Calculated properties

* α-cristobalite SiO2(101) slab bearing 4.9 single silanols (≡Si-OH) per square nanometer of surface, band of the Si-O stretch of OH bonded to Si (mixed with the motion of the slab's own bonds; 5 modes per cell) at the reacting site after the step O-HfCl3* + Me2NNH2 → O-HfCl2(NHNMe2)* + HCl (earlier: HfCl4 binds at O-H and loses Cl as HCl), cell covering 1.6 square nanometres: r2SCAN+rVV10 (remark: such values missed their lab check in r2SCAN+rVV10; the product may have lower forms) harmonic wavenumber (intensity-weighted mean) 963 cm-1, harmonic wavenumber with D in place of H 937 cm-1